DFT results

According to LDA, Ge2BiInTe5 in Cm (remark: doubtful: the gap is so narrow that the bands may be inverted) has a harmonic mean of the directional hole effective masses of 0.194 m₀.
At the PET-OMat-S (machine-learned potential) level, NiB2 in Pmmn shows an enthalpy of formation of 0.0 eV per atom.